Computed values

[DFT (r2SCAN)] CaF2-type CoSi2: DOS within ~0.4 eV of E_F = 0.332 states/eV per atom
[DFT-PBE] Ti3Ta3Al2C4 (space group P3m1), Hf substituting for Ti (site 2 of 3), 16.7% Hf: DOS within ~0.4 eV of E_F = 0.314 states/eV per atom
[TPSS] Cu2CoSiS4 (space group I-42m), neutral Si-on-Cu antisite, 32-atom cell (remark: not the ground state): DOS within ~0.4 eV of E_F = 0.206 states/eV per atom, spin polarization ratio near the Fermi energy = -86.98 %, total magnetic moment per cell = 9.002 μ_B, largest local spin magnetic moment μ_spin = 1.851 μ_B
[DFT-PBE] Ti2TaAl5 (space group P4/mmm): DOS within ~0.4 eV of E_F = 0.516 states/eV per atom
[DFT-PBEsol] Hf3P2 (space group Pnma): DOS within ~0.4 eV of E_F = 0.442 states/eV per atom
[DFT-PBEsol] ThIr3B2 (space group P6/mmm): DOS within ~0.4 eV of E_F = 0.368 states/eV per atom
[PBE+D3(BJ)] ZrSnSe4 (space group P2/m), niobium at the tin position (Nb_{Sn}), 1 in every 4 substituted: DOS within ~0.4 eV of E_F = 0.258 states/eV per atom
[DFT-PBE] SnBi2Se2S (space group Imm2): DOS within ~0.4 eV of E_F = 0.463 states/eV per atom
[DFT-PBEsol] ScRuB (space group P31m), neutral ruthenium vacancy (V_{Ru}), periodic cell with 27 atoms: DOS within ~0.4 eV of E_F = 0.592 states/eV per atom
[DFT (r2SCAN)] cubic perovskite ScRh3B: DOS within ~0.4 eV of E_F = 0.504 states/eV per atom
[DFT-PBE] TaW3S6Te2 (space group P3m1), antimony at the tellurium position (Sb_{Te}) (next to 3 Ta), 1 in every 6 substituted: DOS within ~0.4 eV of E_F = 0.178 states/eV per atom
[DFT-PBE] WMo3N4 (space group P-3m1), neutral nitrogen vacancy (V_{N}) (next to 3 Mo and 3 W), periodic cell with 32 atoms: DOS within ~0.4 eV of E_F = 0.416 states/eV per atom
[DFT-PBEsol] HfTaZrN3 (space group P3m1), O substituting for N (next to 3 Hf and 3 Zr), 8.33% O: DOS within ~0.4 eV of E_F = 0.327 states/eV per atom
[BLYP] CoNi2Cu3 (space group P3m1): DOS within ~0.4 eV of E_F = 0.844 states/eV per atom, spin polarization ratio near the Fermi energy = -46.31 %, largest local spin magnetic moment μ_spin = 1.661 μ_B
[DFT-PBEsol] delta-WN, neutral oxygen interstitial (O_{i}), periodic cell with 36 atoms: DOS within ~0.4 eV of E_F = 0.430 states/eV per atom
[MS2] TaMoN2 (space group P-3m1), C substituting for N, 25% C: DOS within ~0.4 eV of E_F = 0.314 states/eV per atom
[DFT (LDA)] PbCdTe2 (space group R-3m), Al substituting for Cd, 14.3% Al: DOS within ~0.4 eV of E_F = 0.190 states/eV per atom
[PBE+D3] AlCu (space group P4/mmm), neutral hydrogen interstitial (H_{i}), periodic cell with 32 atoms: DOS within ~0.4 eV of E_F = 0.304 states/eV per atom
[DFT-PBEsol] CaPbSn2 (space group P2/m) (remark: doubtful): DOS within ~0.4 eV of E_F = 0.456 states/eV per atom
[DFT (LDA)] WTiNbVO8 (space group Pm): DOS within ~0.4 eV of E_F = 0.503 states/eV per atom, spin polarization ratio near the Fermi energy = 30.40 %, largest local spin magnetic moment μ_spin = 1.115 μ_B
[DFT (r2SCAN)] Ta2C (space group I4/mcm): DOS within ~0.4 eV of E_F = 0.446 states/eV per atom
[WC] Pt2Pd2GeSi3 (space group Pm): DOS within ~0.4 eV of E_F = 0.263 states/eV per atom
[revPBE] YIn3N4 (space group Pm-3m): DOS within ~0.4 eV of E_F = 0.039 states/eV per atom
[DFT-PBEsol] HfWN2 (space group Pmm2): DOS within ~0.4 eV of E_F = 0.075 states/eV per atom
[PBE+D3(BJ)] Sn2Si3Ge5 (space group Cm): DOS within ~0.4 eV of E_F = 0.079 states/eV per atom
[DFT (LDA)] Hf3TaNb2N6 (space group P3m1), zirconium at the hafnium position (Zr_{Hf}) (site 1 of 3), 1 in every 12 substituted: DOS within ~0.4 eV of E_F = 0.302 states/eV per atom
[DFT-PBEsol] Hf3AlN (space group Cmcm): DOS within ~0.4 eV of E_F = 0.498 states/eV per atom
[DFT-PBE] Ga-I, substitutional lead (Pb_{Ga}), +2.4% equibiaxial strain parallel to (100), Pb doping level 6.25%: DOS within ~0.4 eV of E_F = 0.282 states/eV per atom
[DFT-PBEsol] Ti4CN3 (space group R-3m), oxygen at the nitrogen position (O_{N}) (site 2 of 2), dopant: O, 16.7%: DOS within ~0.4 eV of E_F = 0.411 states/eV per atom
[DFT-PBEsol] Ti4Ga3Al (space group Pmmm): DOS within ~0.4 eV of E_F = 0.762 states/eV per atom
[DFT (r2SCAN)] Hf5TiN6 (space group P4/mmm), zirconium at the hafnium position (Zr_{Hf}) (site 1 of 3), dopant: Zr, 10%: DOS within ~0.4 eV of E_F = 0.320 states/eV per atom
[PBE+D3(BJ)] Pt5S2Se8 (space group P-3m1), bismuth at the selenium position (Bi_{Se}) (site 2 of 4), 1 in every 32 substituted: DOS within ~0.4 eV of E_F = 0.255 states/eV per atom